Computed values

According to r2SCAN, the (001) surface plane of orthorhombic V2Pt [Fmmm] (thickness t = 17.6 Å) has a WF of 4.83 eV. At the HSE06 level, Co replacing Rh (Co_Rh) (site 1 of 3) in orthorhombic Sr2Rh4CuSb3 [C222] (sublattice concentration 1/12) (remark: doubtful: it includes the strain energy of another functional's geometry) shows a substitution energy of 1.25 eV. At the PBEsol level, the (110) surface plane of tetragonal TaAl [I41/amd] (thickness t = 11.1 Å) shows a specific surface energy of 2.46 J/m^2. According to PBEsol, neutral antisite As on the Ga sublattice (As_Ga) (next to 2 As and 2 P) in orthorhombic Ga3PAs2 [C2221] (24-atom supercell) has a calculated HOMO-LUMO energy gap ΔE_HL of 0.000 eV. According to PBEsol, Sb substituting for Mo in CaMoO3 [Pnma] (1 in 8) has an electronic density of states near the Fermi level (within about 0.4 eV) of 0.414 states/eV per atom. At the PBEsol level, P substituting for C (next to 2 Nb, 2 Ta and 2 Ti) in Ti2TaNbC4 [I4/mmm] (1 in 16) shows a substitution energy of 1.74 eV. According to PBEsol, the (11-20) surface plane of trigonal BeZnTe2 [P3m1] (thickness t = 10.3 Å) has a calculated direct band gap of 2.276 eV. According to r2SCAN, Hf replacing Ti (Hf_Ti) (next to 7 Al and 7 Ti) in rhombohedral Ti3Al2 [R-3m] (sublattice concentration 1/21) has a lattice parameter a of 4.497 Å, a unit-cell edge length c of 14.26 Å, a mean dopant-site bond length (CN = 14) of 3.000 Å and a relative variation of the volume per atom of 0.889 %. At the TM level, La2Ag2SiSn [P3m1] shows an electronic density of states near the Fermi level (within about 0.4 eV) of 0.287 states/eV per atom. According to HSE06+D3(BJ), neutral antisite Se on the Sb sublattice (Se_Sb) (3-fold site) in monoclinic Sb2OSSe [C2/m] (30-atom supercell) has a calculated largest energy gap near the Fermi level of 0.893 eV and a calculated HOMO-LUMO energy gap ΔE_HL of 0.000 eV. According to r2SCAN+D3(BJ)-ATM, Mg replacing Ge (Mg_Ge) in hexagonal Y5Ge3 [P63/mcm] (sublattice concentration 1/12) has a substitution energy of 3.30 eV. According to r2SCAN+D4, a 2D sheet of monoclinic SbSe2 [C2/m] (2-layer slab) has an IP of 5.05 eV. At the MS1 level, a 2D sheet of rhombohedral SiBiTe3 [R-3] (2-layer slab) shows an electron affinity χ of 3.86 eV. According to r2SCAN, orthorhombic Co3RhCu4Al8 [Imm2] has an average nearest-neighbor distance around Co (CN = 14) of 2.690 Å. At the LAK level, tetragonal Ca3Mg2Ag [P4/mmm] shows an electronic density of states near the Fermi level (within about 0.4 eV) of 0.708 states/eV per atom. At the r2SCAN+rVV10 level, P replacing O (P_O) in hexagonal RuO3 [P6322] (sublattice concentration 1/18) shows an electronic density of states near the Fermi level (within about 0.4 eV) of 0.478 states/eV per atom. At the PBEsol level, the (110) surface plane of orthorhombic MgHN [Ama2] (thickness t = 3.5 Å) shows a calculated band gap of 1.93 eV. According to r2SCAN, orthorhombic Zr4Ti2BSb2 [Amm2] has a theoretical density of 6.819 g/cc, a ⟨d_NN⟩ of 2.683 Å, a lattice parameter a of 3.760 Å, a unit cell dimension b of 12.67 Å, a unit-cell edge length c of 7.307 Å and an average nearest-neighbor distance around Ti (CN = 2) of 2.451 Å. At the r2SCAN level, the (001) surface plane of tetragonal HfIn2 [I41/amd] (thickness t = 20.1 Å) shows a WF of 3.88 eV. According to PBEsol+D3(BJ), monoclinic Cd4Zn4Te3S5 [Cm] has a hole effective mass (harmonic mean over directions) of 0.356 mₑ. At the rev-vdW-DF2 level, the (10-10) surface plane of hexagonal HfN [P63/mmc] (thickness t = 5.4 Å) (remark: doubtful) shows a WF of 3.91 eV. In the lab, HfN (Fm-3m) shows a work function of 3.7 eV. At the r2SCAN level, P replacing Bi (P_Bi) in tetragonal Ca4BiTe2Br [I4/mmm] (sublattice concentration 1/5) shows a substitution energy of -0.86 eV. At the r2SCAN level, the (101) surface plane of tetragonal AgCu9 [P4/m] (thickness t = 12.2 Å) shows a specific surface energy of 1.74 J/m^2. At the r2SCAN-L level, hexagonal Ta2MoN3 [P-62m] (remark: doubtful: it includes the strain energy of another functional's geometry) shows a formation energy of -1.01 eV per atom.